Simulation summary

N3Sc2Ti2 [C2/m] by r²SCAN+DMFT at 600 K with no U on the anions, paramagnetic, from the conductivity under 0.5 eV → DMFT plasma frequency from the optical conductivity below 0.5 eV 3.38 eV
Al3Dy2Fe14 [R-3m] by r²SCAN+DMFT at 600 K with a fixed double counting, paramagnetic, from the conductivity under 0.5 eV → DMFT plasma frequency from the optical conductivity below 0.5 eV 4.02 eV
FeCoSi [Pnma] by r²SCAN+DMFT at 600 K with a fixed double counting, paramagnetic, from the conductivity under 0.5 eV → DMFT plasma frequency from the optical conductivity below 0.5 eV 3.83 eV
N5OTi6 [C2/m] by r²SCAN+DMFT at 600 K with no U on the anions, paramagnetic, from the conductivity under 0.5 eV → DMFT plasma frequency from the optical conductivity below 0.5 eV 5.81 eV
CaO4Ti2 [Cmcm] by r²SCAN+DMFT at 600 K with no U on the anions, paramagnetic, from the conductivity under 0.5 eV → DMFT plasma frequency from the optical conductivity below 0.5 eV 2.45 eV
AlFe3Si2 [P6/mmm] by r²SCAN+DMFT at 600 K with a fixed double counting, paramagnetic, from the conductivity under 0.5 eV → DMFT plasma frequency from the optical conductivity below 0.5 eV 4.46 eV
PrMn2Ge2 [I4/mmm] by r²SCAN+DMFT at 600 K with a fixed double counting, paramagnetic, from the conductivity under 0.5 eV → DMFT plasma frequency from the optical conductivity below 0.5 eV 2.88 eV
MnPd2 [Pnma], double counting: fixed, kelvin: 600, wavelength: 300 by r²SCAN+DMFT at 600 K with a fixed double counting, paramagnetic, from the conductivity under 0.5 eV → DMFT plasma frequency from the optical conductivity below 0.5 eV 4.23 eV
BiO6Ru2 [P-31m] by r²SCAN+DMFT at 600 K with no U on the anions, paramagnetic, from the conductivity under 0.5 eV (remark: as a metal, which may be false) → DMFT plasma frequency from the optical conductivity below 0.5 eV 3.06 eV
sodium perruthenate (NaRuO4) [I4_1/a], double counting: following, bands: r2scan, kelvin: 600, wavelength: 633 by r²SCAN+DMFT at 600 K with no U on the anions, paramagnetic, from the conductivity under 0.5 eV → DMFT plasma frequency from the optical conductivity below 0.5 eV 1.76 eV
MAB phase manganese aluminum boride, double counting: fixed, bands: r2scan, kelvin: 600, wavelength: 5000 by r²SCAN+DMFT at 600 K with a fixed double counting, paramagnetic, from the conductivity under 0.5 eV → DMFT plasma frequency from the optical conductivity below 0.5 eV 2.65 eV
NSnTi2 [P6_3/mmc] by r²SCAN+DMFT at 600 K with no U on the anions, paramagnetic, from the conductivity under 0.5 eV → DMFT plasma frequency from the optical conductivity below 0.5 eV 5.27 eV
InNTi2 [P6_3/mmc] by r²SCAN+DMFT at 600 K with no U on the anions, paramagnetic, from the conductivity under 0.5 eV → DMFT plasma frequency from the optical conductivity below 0.5 eV 3.79 eV
Fe2Ga3Mn4 [I4/mmm], double counting: fixed, bands: r2scan, kelvin: 600, wavelength: 5000 by r²SCAN+DMFT at 600 K with a fixed double counting, paramagnetic, from the conductivity under 0.5 eV → DMFT plasma frequency from the optical conductivity below 0.5 eV 3.64 eV
Co4GeMn3 [I4/mmm], double counting: fixed, bands: r2scan, kelvin: 600, wavelength: 5000 by r²SCAN+DMFT at 600 K with a fixed double counting, paramagnetic, from the conductivity under 0.5 eV → DMFT plasma frequency from the optical conductivity below 0.5 eV 4.71 eV
MgTi2O4 [R3m] by r²SCAN+DMFT at 600 K with no U on the anions, paramagnetic, from the conductivity under 0.5 eV → DMFT plasma frequency from the optical conductivity below 0.5 eV 2.53 eV
CuFeO3 [R-3], double counting: fixed, bands: pbesol, kelvin: 600, wavelength: 633 by PBEsol+DMFT at 600 K with no U on the anions and a fixed double counting, paramagnetic, from the conductivity under 0.5 eV (remark: as a metal, which may be false) → DMFT plasma frequency from the optical conductivity below 0.5 eV 3.74 eV
AlMn3Nb2 [P6_3/mmc] by r²SCAN+DMFT at 600 K with a fixed double counting, paramagnetic, from the conductivity under 0.5 eV → DMFT plasma frequency from the optical conductivity below 0.5 eV 4.14 eV
Co4Ga3Ge [Im-3m], u: 3.0, double counting: fixed, bands: r2scan, kelvin: 600, wavelength: 5000 by r²SCAN+DMFT at 600 K with U = 3 eV and a fixed double counting, paramagnetic, from the conductivity under 0.5 eV → DMFT plasma frequency from the optical conductivity below 0.5 eV 4.50 eV
D019 Fe3Ge [P63/mmc], double counting: fixed, kelvin: 600, wavelength: 555 by r²SCAN+DMFT at 600 K with a fixed double counting, paramagnetic, from the conductivity under 0.5 eV → DMFT plasma frequency from the optical conductivity below 0.5 eV 4.35 eV
TiTaN [P4/nmm], double counting: following, bands: r2scan, kelvin: 600, wavelength: 5000 by r²SCAN+DMFT at 600 K with no U on the anions, paramagnetic, from the conductivity under 0.5 eV → DMFT plasma frequency from the optical conductivity below 0.5 eV 4.49 eV
N4ScTi3 [Cmmm] by r²SCAN+DMFT at 600 K with no U on the anions, paramagnetic, from the conductivity under 0.5 eV → DMFT plasma frequency from the optical conductivity below 0.5 eV 6.33 eV
Mn2V3O8 [Pca21], double counting: following, bands: pbesol, kelvin: 600, wavelength: 633 by PBEsol+DMFT at 600 K with no U on the anions, paramagnetic, from the conductivity under 0.5 eV (remark: as a metal, which may be false) → DMFT plasma frequency from the optical conductivity below 0.5 eV 1.44 eV
Co7Mn2Tb3 [R-3m] by r²SCAN+DMFT at 600 K with a fixed double counting, paramagnetic, from the conductivity under 0.5 eV → DMFT plasma frequency from the optical conductivity below 0.5 eV 4.26 eV